{"compound": "trigonal SrBa₂S₃", "space_group": "P-3m1, No. 164", "method": "AM05", "elastic Debye temperature [K]": 274.1}
{"compound": "monoclinic PtSnS₃Se", "space_group": "Cm, No. 8", "system": "indium dopant on a platinum site, substitution level 1/6", "method": "r2SCAN+D3(BJ)", "lattice constant a [Å]": 13.05, "lattice constant b [Å]": 3.641, "lattice constant c [Å]": 6.328, "mean distance from the doped site to its 6 nearest neighbours [Å]": 2.646, "change in volume per atom [%]": 0.325}
{"compound": "AlPSiS", "system": "neutral Si vacancy in a sheet, 48-atom cell, from the pure elements", "method": "PET-OMat-S (machine-learned potential)", "formation energy [eV]": 1.38}
{"compound": "MnPt8", "space_group": "I4/mmm", "method": "GGA-PBEsol", "density of states within about 0.4 eV of the Fermi level [states/eV per atom]": 1.158, "spin polarisation near the Fermi level [%]": 23.68, "largest spin moment on one atom [μB]": 3.617}